[r2SCAN+rVV10] strontium platinum bromide Sr₂PtBr₈ [C2/m, #12]: calculated energy gap = 1.48 eV
[r2SCAN] V-Cr-Ru compound V₆CrRu [Pm3̄, #200]: calculated energy gap = 0.00 eV